Calculated properties

[r2SCAN+rVV10] ordered Cs₀.₅Rb₀.₃₇₅K₀.₁₂₅H (space group #166): electrons per atom (filled shells, H 1s) = 1.6, band centre from the valence band top (filled shells, H 1s) = -0.66 eV
[r2SCAN+rVV10] Ba1 Br4 Cs1 Cu1 (space group #11): electrons per atom (filled shells, Cs 5p) = 6.0, band centre from the valence band top (filled shells, Cs 5p) = -8.23 eV, electrons per atom (filled shells, Ba 5p) = 6.0, band centre from the valence band top (filled shells, Ba 5p) = -12.95 eV, electrons per atom (filled shells, Cu 3d) = 9.9, band centre from the valence band top (filled shells, Cu 3d) = -0.73 eV